DFT results

r²SCAN+rVV10 on rescaled r²SCAN geometries run on titanium disilicide (TiSi2) (space group Fddd, No. 70), B bound to the Si vacancy, B adjacent to 3 Si and 3 Ti, including the cost of creating the vacancy, alpha-rhombohedral boron as B source, elemental reservoir for the removed Si (remark: not checked against measurements) finished: solution energy (without zero-point energy) = 1.87 eV